Computed values

When the junction between β-(Al0.375Ga0.625)2O3 and β-(Al0.75Ga0.25)2O3 on a (001) β-(Al0.75Ga0.25)2O3 substrate is calculated with a dielectric-dependent hybrid+SOC, the electron barrier from the first layer into the second is 0.744 eV, the calculated first layer's gap is 6.108 eV and the calculated second layer's gap is 7.041 eV. We ran r2SCAN on YGa2 on GaAs(110) and found that its interface energy is 0.51 J/m². Measurements on Ni on SiC (4H) find a Schottky barrier for electrons of 1.65 eV ((0001) face, as deposited, C-V) and a Schottky barrier for holes of 1.43 eV (3e+15 carriers per cm³, 300 K, p-type, I-V). We ran r2SCAN with HSE06 band edges on a film of Ni on 4H-SiC(0001) (remark: this method failed its lab check) and found that its electron barrier is 1.66 eV and its hole barrier is 1.47 eV. We ran r2SCAN+rVV10 on Pt(001) on Mo2N(101) (anti-anatase structure) and found that its spacing is 1.84 Å. As measured, the interface of GaN with SiO2 has a valence band offset of 2 eV (GaN's edge is the higher, plasma oxidation of Si, XPS). We ran r2SCAN with HSE06 band edges on the GaN(10$\bar{1}$0)/SiO$_2$ interface (remark: a learned potential made the glass; not checked against measurements) and found that its hole barrier is 0.81 eV and its photoemission threshold is 5.75 eV. We ran r2SCAN+rVV10 on bilayer AgBiP2Se6 (remark: this method failed a lab check: work of separation) and found that its work of separation is 0.261 J/m². We ran r2SCAN+rVV10 with HSE06 band edges on hexagonal SrAgP(10$\bar{1}$2) covered by rutile-type IrO$_2$(101) (remark: this method failed a lab check: a barrier's change between two metals on one substrate) and found that its electron barrier is 1.19 eV and its hole barrier is -0.24 eV. We ran r2SCAN on largely disordered Hf$_3$Os on a HfO$_2$ substrate, with 2 interfacial O atoms per nm² (remark: a learned potential made the glass) and found that its work function of the parted electrode is 3.687 eV and its unrelaxed work of separation is 3.905 J/m². When largely disordered Mo3Sr on amorphous HfO2 with 7 O/nm² between them is calculated with r2SCAN (remark: a learned potential made the glass; this method failed its lab check), the effective work function is 3.560 eV. We ran r2SCAN+rVV10 on the interface between NiAl(110) and Al-terminated 312 MAX-type Ti$_3$AlC$_2$(0001) and found that its work of separation is 2.93 J/m², its work of adhesion (at most twice the metal's surface energy) is 2.93 J/m², its contact angle is 62 degrees and its spacing is 2.08 Å. We ran r2SCAN+rVV10 with dielectric-dependent hybrid r2SCAN band edges on the tetragonal InGaP$_2$(100) [zincblende (110)]/tetragonal CuInSe$_2$(110) heterojunction (remark: not checked against measurements) and found that its valence offset (film less substrate) is -0.22 eV and its conduction offset (film less substrate) is 0.90 eV. We ran r2SCAN+rVV10 on the interface between Ni(111) and C(001) (diamond type) and found that its spacing is 1.61 Å. When the cubic PbSe(100)/tetragonal AlInP$_2$(100) [zincblende (110)] heterojunction is calculated with r2SCAN+rVV10 with HSE06 band edges, the valence offset (film less substrate) is 0.68 eV. We ran r2SCAN+rVV10 on the cubic HfO$_2$(110) (distorted by relaxation)/rutile-type IrO$_2$(100) interface (remark: it rests on a soft mode; an idealized interface; this method failed its lab check) and found that its inverse interface capacitance with relaxed ions is 2.2 m²/F and its added equivalent oxide thickness with relaxed ions is 0.8 Å. We ran r2SCAN+rVV10 with HSE06 band edges on Pcca BiGaO3(001) on Cmce BaSiN2(010) and found that its valence offset (film less substrate) is -2.70 eV and its conduction offset (film less substrate) is -3.90 eV. When the hexagonal ZnO(10$\bar{1}$0)/hexagonal BeO(0001)A interface is calculated with r2SCAN+rVV10, the work of separation is 1.52 J/m², the shortest distance across is 1.63 Å and the interface dipole is 0.74 eV. We ran r2SCAN on Zr6FeAl2 on Ge(111) and found that its interface energy is -0.41 J/m². When a film of Gd$_3$Si$_5$ on Si(100), with interfacial Hf is calculated with r2SCAN, the interface energy is 0.75 J/m². When the interface between TiN(001) and rhombohedral oxyfluoride-type YOF(0001) is calculated with r2SCAN+rVV10 (remark: this method failed a lab check: a work of adhesion's change between two substrates), the work of separation is 0.47 J/m², the work of adhesion (at most twice the metal's surface energy) is 0.47 J/m² and the contact angle is 138 degrees. When the orthorhombic ScAlN$_2$(010) [wurtzite (10-10)]/rhombohedral GeTe(11$\bar{2}$0) interface is calculated with r2SCAN+rVV10, the work of separation is 1.55 J/m², the shortest distance across is 1.91 Å and the interface dipole is -2.26 eV. When the tetragonal AgInS$_2$(103)/tetragonal AgGaS$_2$(103) heterojunction is calculated with r2SCAN+rVV10 (remark: not checked against measurements), the valence offset (film less substrate) is 0.03 eV and the conduction offset (film less substrate) is -0.76 eV. When a film of LaPd$_5$ on AlGaN$_2$(0001) is calculated with r2SCAN with HSE06 band edges (remark: this method failed its lab check), the electron barrier is 1.04 eV and the hole barrier is 3.14 eV. We ran r2SCAN+rVV10 with HSE06 band edges on the B3 AlSb(111)B/high-temperature hexagonal BaAl$_2$O$_4$(0001) heterojunction and found that its valence offset (film less substrate) is 3.51 eV and its conduction offset (film less substrate) is -0.57 eV. We ran r2SCAN on largely disordered NiZr on amorphous HfO2 with 7 O/nm² between them (remark: a learned potential made the glass) and found that its work function of the parted electrode is 4.400 eV. We ran r2SCAN+rVV10 on Pt3Sn(111) on WO3(001) (monoclinic tungsten trioxide structure) (remark: this method failed a lab check: a work of adhesion's change between two substrates) and found that its work of separation is 0.57 J/m², its work of adhesion (at most twice the metal's surface energy) is 0.57 J/m² and its contact angle is 132 degrees. We ran r2SCAN+rVV10 on the cubic Ge(111)/rhombohedral UO$_2$F$_2$(0001) interface and found that its shortest distance across is 1.84 Å. When the tetragonal NbTe$_4$(100)/monoclinic Ga$_2$O$_3$(100) interface is calculated with r2SCAN+rVV10, the shortest distance across is 3.09 Å and the interface dipole is -0.39 eV. When Pm-3m Na3OCl(100) on F-43m CdTe(110) is calculated with r2SCAN+rVV10 with HSE06 band edges, the valence offset (film less substrate) is -1.25 eV and the conduction offset (film less substrate) is 1.12 eV. When the tetragonal Ca$_4$As$_2$O(001)/cubic Mg$_3$NF$_3$(100) interface is calculated with r2SCAN+rVV10, the work of separation is 0.72 J/m², the shortest distance across is 2.29 Å and the interface dipole is 1.11 eV. We ran r2SCAN+rVV10 with HSE06 band edges on the tetragonal La$_2$O$_2$Te(103)/monoclinic SrBi$_2$O$_4$(100) heterojunction and found that its valence offset (film less substrate) is 1.75 eV and its conduction offset (film less substrate) is 0.83 eV. We ran r2SCAN+rVV10 on P213 CoSi(110) on Fd-3m Ca2Ta2O7(110) and found that its shortest distance across is 1.68 Å and its interface dipole is 1.07 eV. When Fm-3m ThN(100) on P-3c1 Mg4Nb2O9(0001) is calculated with r2SCAN+rVV10 (remark: this method failed a lab check: work of separation), the work of separation is 2.09 J/m².